AgYTe₂ (space group R3̄m)
functional: DFT (r2SCAN)
computed least direct gap: 2.05 eV

Lu2CoGaO6 (space group P21/c)
functional: r²SCAN+U
volume: 10.3 Å³ per atom

BaUO₄ (space group I4₁/a)
functional: DFT (r2SCAN)
net moment: 0.00 μB per atom

NaMnVO₄ (space group Cmcm)
functional: r²SCAN+U
largest atomic moment: 4.15 μB
magnetisation: 0.00 T
lead of parallel spins over the best other order: -4 meV per magnetic atom